When a regular Si-Si bond decorated with 2 Cl near the Si(001)/nitrided SiO2 interface (distance from interface 1 into the Si: 1.2 Å) is calculated with DFT-r2SCAN (remark: one site in one model; shallow levels aren't counted; the defect moves or rebonds away from this site), the stable charge across the gap of Si is 0.00 e.

When interstitial O near the interfaces of the HfO2/SiO2/Si(001) structure (0.1 Å into the amorphous SiO2 from interface 2, the first interface of SiO2 with HfO2, bonded to 1 Hf + 1 O + 1 Si at charge 0, bonded to 1 Hf + 1 Si at charge -2) is calculated with HISS (remark: one site in one model; shallow levels aren't counted; the defect moves or rebonds away from this site; its depth differs with its charge), the stable charge across the gap of Si is -2 e.